Computed values

DFT-PBEsol predicts that the iron nickel arsenide Fe2Ni9As (P4/mmm) has a lattice constant a of 3.505 Å, a lattice constant c of 10.53 Å, a density of 9.177 g/cm³ and a mean distance to the nearest neighbour of 2.461 Å.
DFT-r2SCAN predicts that MoAs2 (Cmc21) (at 6 GPa) has a lattice constant a of 3.232 Å, a lattice constant b of 11.65 Å, a lattice constant c of 5.252 Å, a density of 8.254 g/cm³, a mean distance to the nearest neighbour of 2.440 Å and a shortest distance from As to its first shell of neighbours of 2.379 Å.
r2SCAN+rVV10 predicts that the titanium tin platinum sulfide TiSnPtS6 (P3m1) has a lattice constant a of 3.547 Å, a lattice constant c of 16.96 Å, a density of 4.979 g/cm³, a mean distance to the nearest neighbour of 2.461 Å, a shortest distance from S to its first shell of neighbours of 2.388 Å and a longest distance from S to its first shell of neighbours of 2.541 Å.
DFT-PBEsol predicts that In2Au4SbBi (Fmmm) (remark: doubtful: the k-mesh, or the interpolation on it, may be too coarse) has a lattice constant a of 7.650 Å and a lattice constant b of 8.451 Å.